Calculated properties

- V3W (space group P4/mmm), Mo substituting for W, 1 in 8: r2SCAN a 4.282 Å, length of lattice vector c 3.032 Å, avg. dopant–NN distance (8 neighbors) 2.613 Å, per-atom volume change ΔV/V0 -0.101 %
- MnNi₆In (space group P4/mmm): r2SCAN a 3.642 Å, length of lattice vector c 7.207 Å, theoretical density 9.066 g/cm³, mean nearest-neighbour distance 2.516 Å, mean separation ⟨d⟩ between indium and its 12 closest neighbors 2.611 Å
- monazite-type calcium sulfate, vanadium-for-S substitution, 1 out of 4: HSE06 a 6.513 Å, lattice constant b 6.947 Å, length of lattice vector c 8.192 Å, avg. dopant–NN distance (4 neighbors) 1.705 Å, per-atom volume change ΔV/V0 3.453 %
- Sc₅Pd₂Au (space group I4/mcm): r2SCAN a 7.248 Å, length of lattice vector c 12.31 Å
- InGa3N2As2 (space group R3m), P substituting for N (next to 3 Ga and 1 In), 1 in 8: r2SCAN a 3.673 Å, length of lattice vector c 37.69 Å, avg. dopant–NN distance (4 neighbors) 2.455 Å, per-atom volume change ΔV/V0 2.836 %
- ZrTi3V2C6 (space group C2/m): r2SCAN a 10.17 Å, lattice constant b 3.066 Å, length of lattice vector c 8.685 Å
- Ta₃RuSe₈ (space group Cm): r²SCAN+rVV10 a 6.803 Å, lattice constant b 25.48 Å, length of lattice vector c 3.457 Å
- WRh₃ (space group P6₃/mmc), Pd-for-W substitution, 1 out of 6: r2SCAN a 5.463 Å, length of lattice vector c 4.350 Å, avg. dopant–NN distance (12 neighbors) 2.736 Å, per-atom volume change ΔV/V0 0.104 %
- y-yttrium disilicate, La-for-Y substitution, 1 out of 8: HSE06 a 5.066 Å, lattice constant b 8.130 Å, length of lattice vector c 7.389 Å, avg. dopant–NN distance (7 neighbors) 2.458 Å, per-atom volume change ΔV/V0 1.965 %
- VMoIr6 (space group P-6m2), Cu substituting for Ir (site 2 of 2), 5.56% Cu: r2SCAN a 5.450 Å, length of lattice vector c 4.355 Å, avg. dopant–NN distance (12 neighbors) 2.705 Å, per-atom volume change ΔV/V0 -0.519 %
- La2PdAu3Ge4 (space group C222): PBEsol a 6.196 Å, lattice constant b 6.208 Å, length of lattice vector c 10.48 Å
- TaVGe (space group Pnma): r2SCAN a 6.590 Å, lattice constant b 3.444 Å, length of lattice vector c 8.000 Å, theoretical density 11.14 g/cm³, mean nearest-neighbour distance 2.529 Å, shortest interatomic distance d_min 2.474 Å
- MgLaRhGe₂ (space group I4̄m2): r2SCAN a 4.209 Å, length of lattice vector c 11.18 Å
- Sc₂In₂Al₃N₇ (space group R3̄m), P-for-N substitution (next to 3 Al and 3 Sc), dopant: P, 4.76%: r2SCAN a 3.130 Å, length of lattice vector c 53.51 Å, avg. dopant–NN distance (6 neighbors) 2.389 Å, per-atom volume change ΔV/V0 3.566 %
- Ca₂GeS₄ (space group Ama2), Al-for-Ge substitution, 1 out of 4: r2SCAN a 9.475 Å, lattice constant b 9.892 Å, length of lattice vector c 6.915 Å, avg. dopant–NN distance (4 neighbors) 2.252 Å, per-atom volume change ΔV/V0 -0.518 %
- PdAu₃ (space group P6₃/mmc), Li-for-Pd substitution, 1 out of 6: r2SCAN a 5.705 Å, length of lattice vector c 4.766 Å, avg. dopant–NN distance (12 neighbors) 2.853 Å, per-atom volume change ΔV/V0 -0.406 %
- HgZn₂STe₂ (space group P3m1), Cu-for-Zn substitution (next to 4 Te), 1 out of 8: r2SCAN a 4.211 Å, length of lattice vector c 10.62 Å, avg. dopant–NN distance (4 neighbors) 2.533 Å, per-atom volume change ΔV/V0 -1.741 %
- TaW₂ (space group I4/mmm), Ti-for-W substitution, 1 out of 18: r2SCAN a 3.198 Å, length of lattice vector c 9.669 Å, avg. dopant–NN distance (8 neighbors) 2.785 Å, per-atom volume change ΔV/V0 0.113 %
- ZrTi₂Fe₃ (space group P4/mmm): r2SCAN a 3.010 Å, length of lattice vector c 9.070 Å
- Y₆CoI₁₀ (space group P1̄): r2SCAN a 7.669 Å, lattice constant b 9.563 Å, length of lattice vector c 9.637 Å
- Mg₂CdZnSe₄ (space group I4̄2m), As-for-Se substitution, 1 out of 16: r2SCAN a 5.898 Å, length of lattice vector c 11.95 Å, avg. dopant–NN distance (4 neighbors) 2.566 Å, per-atom volume change ΔV/V0 0.145 %
- CN (space group Pnnm), Ga-for-C substitution, 1 out of 32: HSE06 a 3.958 Å, lattice constant b 5.320 Å, length of lattice vector c 2.382 Å, avg. dopant–NN distance (4 neighbors) 1.778 Å, per-atom volume change ΔV/V0 3.395 %
- MgScInS₄ (space group Imma), O-for-S substitution (next to 1 In, 1 Mg and 2 Sc), 1 out of 16: r2SCAN a 7.414 Å, lattice constant b 7.496 Å, length of lattice vector c 10.65 Å, avg. dopant–NN distance (4 neighbors) 2.278 Å, per-atom volume change ΔV/V0 -3.232 %
- MgRuGa (space group I4mm): r2SCAN a 3.191 Å, length of lattice vector c 9.021 Å, theoretical density 7.054 g/cm³, mean nearest-neighbour distance 2.593 Å, shortest interatomic distance d_min 2.527 Å